DFT results

## orthorhombic Ti2PtAl3 intermetallic (Cmmm, #65), +1.5% [100]/[010] shear strain
r2SCAN meta-GGA results
average nearest-neighbor distance ⟨d_NN⟩: 2.724 Å
shortest Pt–X distance (X in the first shell): 2.706 Å
longest Pt bond length in the first coordination shell: 2.830 Å

## rhombohedral tantalum vanadium molybdenum oxide TaV2MoO6 (R3, #146), (0001) in-plane biaxial strain of +1.6%, no out-of-plane cell relaxation
r2SCAN meta-GGA results
average nearest-neighbor distance ⟨d_NN⟩: 2.038 Å
shortest Ta–X distance (X in the first shell): 2.051 Å
longest Ta bond length in the first coordination shell: 2.121 Å

## monoclinic Al8PAs3Sb4 (C2, #5), uniaxial strain ∥ [010]: +1.5%, transverse dimensions constant
r2SCAN meta-GGA results
average nearest-neighbor distance ⟨d_NN⟩: 2.508 Å
shortest Sb–X distance (X in the first shell): 2.661 Å
longest Sb bond length in the first coordination shell: 2.687 Å

## orthorhombic ScRh4Al3 intermetallic (Pmmm, #47), with the lattice vectors of ScRh4Ga3
r2SCAN meta-GGA results
average nearest-neighbor distance ⟨d_NN⟩: 2.604 Å
average of the 14 shortest interatomic distances from the Al site: 2.810 Å

## NbW8 (I4/mmm), +3% biaxial strain in the (001) plane, other dimensions held
r2SCAN meta-GGA results
average nearest-neighbor distance ⟨d_NN⟩: 2.788 Å
shortest W–X distance (X in the first shell): 2.761 Å
longest W bond length in the first coordination shell: 2.840 Å

## tetragonal zinc indium sulfide Zn5In2S8 (I-4m2, #119), uniaxial strain ∥ [110]: +1.6%, transverse dimensions constant
HSE06 hybrid DFT results
average nearest-neighbor distance ⟨d_NN⟩: 2.353 Å
shortest S–X distance (X in the first shell): 2.319 Å
longest S bond length in the first coordination shell: 2.519 Å

## orthorhombic NbVReMoB4 (Amm2, #38), (100) in-plane biaxial strain of +1%, no out-of-plane cell relaxation
r2SCAN meta-GGA results
average nearest-neighbor distance ⟨d_NN⟩: 2.062 Å
shortest Re–X distance (X in the first shell): 2.289 Å
longest Re bond length in the first coordination shell: 2.463 Å

## hexagonal manganese telluride MnTe (P63/mmc, #194), (0001) in-plane biaxial strain of +2%, no out-of-plane cell relaxation
DFT (PBEsol) results
average nearest-neighbor distance ⟨d_NN⟩: 2.820 Å
shortest Te–X distance (X in the first shell): 2.820 Å
longest Te bond length in the first coordination shell: 2.820 Å

## tetragonal CeIrAl4Ga2 intermetallic (P4/mmm, #123), with the lattice vectors of CeIrAl4Si2
DFT (PBEsol) results
average nearest-neighbor distance ⟨d_NN⟩: 2.538 Å
average first-shell bond length around the Ga site: 2.308 Å

## trigonal In2Al4N3As3 (P3m1, #156), +4.5% [0001]/[1-100] shear strain
r2SCAN meta-GGA results
average nearest-neighbor distance ⟨d_NN⟩: 2.133 Å
shortest In–X distance (X in the first shell): 2.177 Å
longest In bond length in the first coordination shell: 2.209 Å

## rhombohedral barium bismuth bromide Ba2BiBr (R-3m, #166), (0001) in-plane biaxial strain of -3%, no out-of-plane cell relaxation
HSE06 hybrid DFT results
average nearest-neighbor distance ⟨d_NN⟩: 3.428 Å
shortest Ba–X distance (X in the first shell): 3.399 Å
longest Ba bond length in the first coordination shell: 3.515 Å

## monoclinic Ag2SiS3 (P21/c, #14), uniaxial strain ∥ [010]: +3%, transverse dimensions constant
r2SCAN meta-GGA results
average nearest-neighbor distance ⟨d_NN⟩: 2.268 Å
shortest Si–X distance (X in the first shell): 2.098 Å
longest Si bond length in the first coordination shell: 2.185 Å

## tetragonal silver germanide Ag8Ge (I4/mmm, #139), with the lattice vectors of Pd8Ge
r2SCAN meta-GGA results
average nearest-neighbor distance ⟨d_NN⟩: 2.731 Å
average of the 12 shortest interatomic distances from the Ag site: 2.758 Å

## monoclinic C3H6CrN2O6 (P21/m, #11), (001) in-plane biaxial strain of -2.25%, no out-of-plane cell relaxation
r2SCAN+rVV10 results
average nearest-neighbor distance ⟨d_NN⟩: 1.194 Å
shortest Cr–X distance (X in the first shell): 1.561 Å
longest Cr bond length in the first coordination shell: 1.561 Å

## tetragonal Au4Zn5 intermetallic (I4/mmm, #139), with the lattice vectors of Cu4Zn5
r2SCAN meta-GGA results
average nearest-neighbor distance ⟨d_NN⟩: 2.529 Å
average of the 12 shortest interatomic distances from the Au site: 2.639 Å

## orthorhombic titanium germanide TiGe (Cmmm, #65), with the lattice vectors of TiSi
r2SCAN meta-GGA results
average nearest-neighbor distance ⟨d_NN⟩: 2.638 Å
average of the 12 shortest interatomic distances from the Ge site: 2.735 Å

## α-SnO (P4/nmm), +2.4% uniaxial strain along [110], other dimensions held
r2SCAN+D3(BJ) results
average nearest-neighbor distance ⟨d_NN⟩: 2.229 Å
shortest O–X distance (X in the first shell): 2.229 Å
longest O bond length in the first coordination shell: 2.229 Å

## Ca2ZrPdO6 (Fm-3m), on the lattice of Ba2ZrPdO6
HSE06 hybrid DFT results
average nearest-neighbor distance ⟨d_NN⟩: 2.182 Å
average of the 12 shortest interatomic distances from the Ca site: 2.883 Å

## triclinic Co4FePtNi12 intermetallic (P-1, #2), uniaxial strain ∥ [100]: +2%, transverse dimensions constant
DFT (PBEsol) results
average nearest-neighbor distance ⟨d_NN⟩: 2.436 Å
shortest Ni–X distance (X in the first shell): 2.418 Å
longest Ni bond length in the first coordination shell: 2.561 Å

## orthorhombic Ta5Ru intermetallic (Cmmm, #65), +4.5% [010]/[100] shear strain
r2SCAN meta-GGA results
average nearest-neighbor distance ⟨d_NN⟩: 2.721 Å
shortest Ta–X distance (X in the first shell): 2.708 Å
longest Ta bond length in the first coordination shell: 3.331 Å

## NbP2 (C2/m), -3% biaxial strain in the (010) plane, other dimensions held
r2SCAN meta-GGA results
average nearest-neighbor distance ⟨d_NN⟩: 2.396 Å
shortest Nb–X distance (X in the first shell): 2.516 Å
longest Nb bond length in the first coordination shell: 3.294 Å

## orthorhombic LaTaN2O (Fmmm, #69), (001) in-plane biaxial strain of +1.5%, no out-of-plane cell relaxation
HSE06 hybrid DFT results
average nearest-neighbor distance ⟨d_NN⟩: 2.159 Å
shortest Ta–X distance (X in the first shell): 2.056 Å
longest Ta bond length in the first coordination shell: 2.083 Å

## rhombohedral strontium iron bismuth oxide SrFeBi2O6 (R3, #146), ↑↑↓ spin order
DFT (PBEsol) results
average nearest-neighbor distance ⟨d_NN⟩: 2.125 Å

## tetragonal Ta2Mn4GeSi (P4/mmm, #123), with the lattice vectors of V2Mn4GeSi
DFT (PBEsol) results
average nearest-neighbor distance ⟨d_NN⟩: 2.427 Å
average of the 14 shortest interatomic distances from the Ta site: 2.644 Å